Computed values

PBEsol gives YCdTlPb in Pmmm a full-QHA α_V/3 at room temperature (PBEsol) of 22.1 10⁻⁶/K.

PBEsol, fully quasi-harmonic predicts that tantalum diantimonide in C2/m, #12 has a full-QHA α_V/3 at room temperature (PBEsol) of 7.9 10⁻⁶/K.

PBEsol predicts that LaPdSb in P6_3mc, #186 has a full-QHA α_V/3 at room temperature (PBEsol) of 11.2 10⁻⁶/K and a PBEsol percentage of the other modes' thermal expansion cancelled at room temperature by phonons that stiffen on expansion of 18 %.

PBEsol predicts that Al4P5Si7 in P-4m2, #115 has a full-QHA α_V/3 at room temperature (PBEsol) of 2.9 10⁻⁶/K and a PBEsol percentage of the other modes' thermal expansion cancelled at room temperature by phonons that stiffen on expansion of 43 %.